Computed values

K2InI3 (Immm) | r²SCAN + spin-orbit coupling | spin-splitting energy ΔE (VB): 0.00 meV | linear-in-k valence-band spin-splitting parameter: 0.00 eV Å | SOC-induced conduction-band spin splitting: 0.00 meV | coefficient α of the linear-in-k spin splitting in the conduction band: 0.00 eV Å
rhombohedral Ba2 Cl1 N1 (R-3m) | r²SCAN + spin-orbit coupling | spin-splitting energy ΔE (VB): 0.00 meV | linear-in-k valence-band spin-splitting parameter: 0.00 eV Å | SOC-induced conduction-band spin splitting: 0.00 meV | coefficient α of the linear-in-k spin splitting in the conduction band: 0.00 eV Å
Ca3LaRhO6 (R-3c) | r²SCAN + spin-orbit coupling | spin-splitting energy ΔE (VB): 0.00 meV | linear-in-k valence-band spin-splitting parameter: 0.00 eV Å | SOC-induced conduction-band spin splitting: 0.00 meV | coefficient α of the linear-in-k spin splitting in the conduction band: 0.00 eV Å
C11H18N4O2S2 (P-1) | r²SCAN + spin-orbit coupling | spin-splitting energy ΔE (VB): 0.00 meV | linear-in-k valence-band spin-splitting parameter: 0.00 eV Å | SOC-induced conduction-band spin splitting: 0.00 meV | coefficient α of the linear-in-k spin splitting in the conduction band: 0.00 eV Å
monoclinic F10 Sb2 Sr1 (Cc) | r²SCAN + spin-orbit coupling | spin-splitting energy ΔE (VB): 0.00 meV | SOC-induced conduction-band spin splitting: 0.00 meV
trigonal Mo1 O8 P2 (P-3m1) | r²SCAN + spin-orbit coupling | spin-splitting energy ΔE (VB): 0.00 meV | linear-in-k valence-band spin-splitting parameter: 0.00 eV Å | SOC-induced conduction-band spin splitting: 0.00 meV | coefficient α of the linear-in-k spin splitting in the conduction band: 0.00 eV Å
monoclinic I1 K2 O6 Rb3 (C2/m) | r²SCAN + spin-orbit coupling | spin-splitting energy ΔE (VB): 0.00 meV | linear-in-k valence-band spin-splitting parameter: 0.00 eV Å | SOC-induced conduction-band spin splitting: 0.00 meV | coefficient α of the linear-in-k spin splitting in the conduction band: 0.00 eV Å
monoclinic Na1 Pa1 S4 Tl2 (P2/m) | r²SCAN + spin-orbit coupling | spin-splitting energy ΔE (VB): 0.00 meV | linear-in-k valence-band spin-splitting parameter: 0.00 eV Å | SOC-induced conduction-band spin splitting: 0.00 meV | coefficient α of the linear-in-k spin splitting in the conduction band: 0.00 eV Å